* amorphous SiO2 with 4.1×10¹⁴ OH/cm², reaction [C11H19O2]* + MoCl5 → Cl* + [C11H19O2]MoCl4 at a full inhibitor layer of 2,2,6,6-tetramethyl-3,5-heptanedione (enol) (bound by Hthd + OH* → C11H19O2* + H2O; 1.4 per nm²), 1.45 nm² cell: rev-vdW-DF2//r²SCAN+rVV10 (remark: not checked against measurements; from a constrained structure, not a true saddle; one patch of a glass that a learned potential made; the reference layer relaxed to a lower form; the slab has a lower form) transition-state energy relative to the separated reactants 3.30 eV, ΔE‡ (from the adsorbed state) 3.88 eV
* amorphous HfO2 with 6.7×10¹⁴ OH/cm², reaction O-[C3H7Cl2Si]* + Hf(NMe2)4 → O-Hf(NMe2)3* + [C3H7Cl2Si]NMe2* (Hf(NMe2)4 = tetrakis(dimethylamido)hafnium) at a full inhibitor layer of trichloro(propyl)silane (bound by Si(nPr)Cl3 + H* → SiC3H7Cl2* + HCl; 2.5 per nm²), less one molecule per cell,, 1.19 nm² cell: optB88-vdW//r²SCAN+rVV10 (remark: not checked against measurements; a higher saddle may lie on the way; an unconfirmed saddle; one patch of a glass that a learned potential made) transition-state energy relative to the separated reactants -0.54 eV, ΔE‡ (from the adsorbed state) 0.74 eV
* amorphous Si3N4 with 4.3 NH2 and 4.3 NH per 100 Å² of surface, reaction [C2H3O2]* + Ti(NMe2)4 → NMe2* + [C2H3O2]Ti(NMe2)3 (Ti(NMe2)4 = tetrakis(dimethylamido)titanium) at a full inhibitor layer of acetic acid (bound by AcOH + NH2* → C2H3O2* + NH3; 4.3 per nm²), less one molecule per cell,, 1.16 nm² cell: ωB97M-V//r²SCAN+rVV10 (remark: not checked against measurements; its edge-sharing tetrahedra may be unusually reactive; one patch of a glass that a learned potential made; the slab has a lower form) transition-state energy relative to the separated reactants 1.75 eV, ΔE‡ (from the adsorbed state) 2.76 eV, adsorbed-product state energy with respect to the isolated reactants -1.25 eV, reaction energy from the separated reactants to the separated products -0.70 eV
* amorphous Al2O3 with 7.2×10¹⁴ OH/cm², reaction O-H* + MoCp2H2 → O-MoH2(C5H5)* + CpH (MoCp2H2 = bis(cyclopentadienyl)dihydridomolybdenum) at a full inhibitor layer of (dimethylamino)trimethylsilane (bound by SiMe3(NMe2) + H* → SiC3H9* + C2H7N; 2.7 per nm²), less one molecule per cell,, 1.11 nm² cell: r²SCAN+rVV10 (remark: not checked against measurements; one patch of a glass that a learned potential made; the slab has a lower form) transition-state energy relative to the separated reactants 1.40 eV, ΔE‡ (from the adsorbed state) 2.28 eV, ΔETS = ETS(with inhibitor) − ETS(without inhibitor), best site on each surface 0.79 eV, adsorbed-product state energy with respect to the isolated reactants 0.55 eV, reaction energy from the separated reactants to the separated products 0.72 eV